MACE-MPA-0 (machine-learned potential) predicts that ordered Cd0.5Zn0.5Te in R3m (-0.75% biaxial strain parallel to (0001)) has a lowest optical phonon frequency at Γ (imaginary shown as negative) of 31.89 cm⁻¹.

LDA gives KH3F4 in R-3c (+4.5% uniaxial strain along [1-100], other dimensions held) (remark: doubtful: it relaxed to a cell whose proportions differ from the given one's by over 8%) a total energy per atom referenced to zero strain of 4.589 meV per atom and a uniaxial stress (+ tensile, − compressive) of 3.083 GPa.

PBE+D3(BJ) gives Ta2HfMoSe8 in P3m1 a calculated E_gap of 0.00 eV.

PBE predicts that a sheet of WMoO6 (+1.5% biaxial strain in its plane) (remark: doubtful) has a total energy per atom referenced to zero strain of 6.618 meV per atom.

PBE predicts that ordered Sc0.5Al0.5N in R-3m (+3.6% biaxial strain parallel to (10-10)) has a calculated E_gap of 0.53 eV.

GFN1-xTB (tight binding) predicts that GeSi3C3Sn in P3m1 (at 2 GPa) has a N(E) within ~0.4 eV of EF of 0.123 states/eV per atom.

rev-vdW-DF2 predicts that PbGeCTe in P3m1 (on the lattice of PbGeCSe) has an avg. NN distance rNN of 2.257 Å and a mean first-shell distance at the Te site of 2.703 Å.

r2SCAN gives MnPt5Ni6 in P4/mmm (+1% biaxial strain parallel to (001)) a N(E) within ~0.4 eV of EF of 0.938 states/eV per atom, a near-EF spin polarization of -55.08 %, a largest on-site spin moment of 3.756 μ_B, a total energy per atom referenced to zero strain of 1.606 meV per atom and a ⟨σ∥⟩ (tension positive) of 1.862 GPa.